SevenNet-l3i5 (machine-learned potential) predicts that MgNiP in P-6m2 has an elastic constant C44 of 20.94 GPa, a Poisson's ratio (Hill average) of 0.343, a longitudinal speed of sound in a polycrystal of 5.068 km/s, a transverse speed of sound in a polycrystal of 2.479 km/s and an elastic Debye temperature of 337.5 K. GGA-PBEsol predicts that Pd2CuSn in I4/mmm ((010)-plane biaxial strain: -4.5%) (remark: without LO-TO splitting) has a top optical phonon of 226 cm-1. GGA-PBEsol gives GaAsO4 in F-43m (remark: doubtful) a hole mass (harmonic mean over directions) of 2.236 m_e. HSE06+D3(BJ) predicts that WMo2S2Se4 in Cm (+2.4% uniaxial strain along [010]) has a computed band gap of 1.3 eV. rSCAN predicts that CoAg3C6As6 in P-31m (remark: doubtful: it includes the strain energy of another functional's geometry) has an energy of formation of 1.3 eV/atom. MACE-MPA-0 (machine-learned potential) gives Bi4As2TeSe3 in Cm a volume of 30 Å³/atom. r2SCAN+SOC predicts that ZrV4W in F-43m (cell parameters taken from TiV4W) has a density of states within about 0.2 eV of the Fermi level of 1.246 states/eV per atom. TASK predicts that Cd2SeTe in I-42d has a computed smallest direct gap of 1.856 eV. GGA-PBEsol predicts that Mg7ZnGe4 in P-43m (remark: without LO-TO splitting) has a top optical phonon of 320 cm-1. B1WC predicts that LiSr2PO in P4/mmm (cell parameters taken from LiSr2AsO) has a computed smallest direct gap of 0.903 eV. HSE predicts that MoN2 in P63/mmc (under uniaxial strain of -2.4% in the [11-20] direction) has a computed smallest direct gap of 1.716 eV. BLYP gives SbAlO2S in P4mm a mean electron mass of 0.37 m_e.